Crystal	System	Method	Remark	Result
amorphous Ga2O3	Ga atom (bonded to 5 O; 3.48 Å from the defect) at interstitial H (charge -1; as a hydroxyl; nearest metals Ga at 2.3 Å, Ga at 2.5 Å, Ga at 2.7 Å, Ga at 2.8 Å and Ga at 3.0 Å)	HSE06 on r2SCAN geometries	such values missed their lab check; a learned potential made the glass; metals trap two of the electrons; includes a lasting rearrangement of the glass	⁷¹Ga NMR quadrupolar coupling parameter C_Q -12.5 MHz
amorphous In-Ga-Zn-O (In:Ga:Zn = 1:2:1)	Ga atom (with a share of the trapped electrons; neighbours O at 1.91, 1.91 and 1.95 Å; nearest metal Ga at 2.48 Å; 1.52 Å from the defect) at an O vacancy (charge 0; the missing O was bonded to 1 In and 2 Ga; nearest metals Ga at 1.5 Å, Ga at 1.8 Å, In at 2.9 Å, In at 2.9 Å and Zn at 3.2 Å)	LAK on r2SCAN geometries	such values missed their lab check; a learned potential made the glass	⁷¹Ga NMR quadrupolar coupling parameter C_Q -25.6 MHz; quadrupolar asymmetry 0.58
amorphous In-Ga-Zn-O (In:Ga:Zn = 2:3:1)	Ga atom (bonded to 4 O; 2.06 Å from the defect) at an O vacancy (charge 0; the missing O was bonded to 1 In and 2 Ga; nearest metals In at 1.6 Å, Ga at 1.8 Å, Ga at 2.1 Å, In at 2.9 Å and In at 3.6 Å)	LAK on r2SCAN geometries	such values missed their lab check; a learned potential made the glass	⁷¹Ga NMR quadrupolar coupling parameter C_Q -22.4 MHz
non-crystalline In-Ga oxide of metal composition In:Ga = 1:5	Ga atom (bonded to 5 O at 1.84 to 2.27 Å), defect-free, quenched sample 5	r2SCAN with semicore states	such values missed their lab check; a learned potential made the glass; the sign means little, as η is near 1	⁷¹Ga NMR quadrupolar coupling parameter C_Q -18.7 MHz
non-crystalline Ga-Zn oxide of metal composition Ga:Zn = 1:1	Ga atom (bonded to 5 O; 3.04 Å from the defect) at an O vacancy holding two H (charge +2; as one H on metal and a hydroxyl; the missing O was bonded to 1 Ga and 2 Zn; nearest metals Ga at 1.7 Å, Zn at 2.1 Å, Zn at 2.1 Å, Zn at 2.9 Å and Zn at 3.8 Å)	r2SCAN	such values missed their lab check; a learned potential made the glass	⁷¹Ga NMR quadrupolar coupling parameter C_Q 7.3 MHz; quadrupolar asymmetry 0.68
amorphous In-Ga-Zn-O (In:Ga:Zn = 1:3:2)	Ga atom (bonded to 5 O at 1.87 to 2.01 Å), defect-free, quenched sample 6	r2SCAN with semicore states	such values missed their lab check; a learned potential made the glass	⁷¹Ga NMR quadrupolar coupling parameter C_Q 9.8 MHz
non-crystalline In-Ga oxide of metal composition In:Ga = 1:2	Ga atom (bonded to 4 O at 1.77 to 1.89 Å), defect-free, quenched sample 5	r2SCAN with semicore states	such values missed their lab check; a learned potential made the glass; the sign means little, as η is near 1	⁷¹Ga NMR quadrupolar coupling parameter C_Q -22.9 MHz
amorphous In-Ga oxide (In:Ga = 1:1)	Ga atom (bonded to 4 O; 3.70 Å from the defect) at an O vacancy (charge 0; the missing O was bonded to 3 Ga; nearest metals Ga at 1.4 Å, Ga at 1.9 Å, Ga at 2.3 Å, In at 3.4 Å and Ga at 3.7 Å)	r2SCAN	such values missed their lab check; a learned potential made the glass	⁷¹Ga NMR quadrupolar coupling parameter C_Q 13.6 MHz; quadrupolar asymmetry 0.72
amorphous In-Ga-Zn-O (In:Ga:Zn = 1:4:1)	Ga atom (bonded to 5 O; 3.85 Å from the defect) at an O vacancy holding one H (charge +1; as H on metal; the missing O was bonded to 2 Ga; nearest metals Ga at 1.8 Å, Ga at 2.4 Å, Zn at 2.7 Å, Ga at 2.9 Å and Zn at 3.0 Å)	LAK on r2SCAN geometries	such values missed their lab check; a learned potential made the glass	⁷¹Ga NMR quadrupolar coupling parameter C_Q 15.2 MHz
non-crystalline Ga-Zn oxide of metal composition Ga:Zn = 1:5	Ga atom (bonded to 4 O; 2.49 Å from the defect) at an O vacancy (charge +2; the missing O was bonded to 1 Ga and 3 Zn; nearest metals Zn at 1.8 Å, Zn at 2.1 Å, Zn at 2.3 Å, Ga at 2.5 Å and Zn at 3.2 Å)	LAK on r2SCAN geometries	such values missed their lab check; a learned potential made the glass	⁷¹Ga NMR quadrupolar coupling parameter C_Q 18.2 MHz
non-crystalline Ga-Zn oxide of metal composition Ga:Zn = 2:1	Ga atom (neighbours O at 1.78, 1.87, 1.94 and 1.95 Å; nearest metal Ga at 2.84 Å; 3.63 Å from the defect) at an O vacancy (charge +2; the missing O was bonded to 3 Ga; nearest metals Ga at 2.3 Å, Ga at 2.4 Å, Ga at 2.7 Å, Zn at 2.9 Å and Ga at 3.1 Å)	HSE06 on r2SCAN geometries	such values missed their lab check; a learned potential made the glass; includes a lasting rearrangement of the glass	⁷¹Ga NMR quadrupolar coupling parameter C_Q -30.4 MHz; quadrupolar asymmetry 0.71
amorphous In-Ga-Zn oxide (In:Ga:Zn = 2:1:1)	Ga atom (with a share of the trapped electrons; neighbours O at 1.90, 1.91 and 1.96 Å; nearest metal In at 2.80 Å; 1.46 Å from the defect) at an O vacancy holding one H (charge -1; as H on metal; the missing O was bonded to 1 In, 1 Ga and 1 Zn; nearest metals Ga at 1.5 Å, In at 1.8 Å, Zn at 2.1 Å, In at 3.6 Å and In at 3.6 Å)	HSE06 on r2SCAN geometries	such values missed their lab check; a learned potential made the glass; it may ionize in a larger cell; metals trap two of the electrons, and in HSE06 such forms are almost never as stable as charge +1	⁷¹Ga NMR quadrupolar coupling parameter C_Q -21.9 MHz; quadrupolar asymmetry 0.50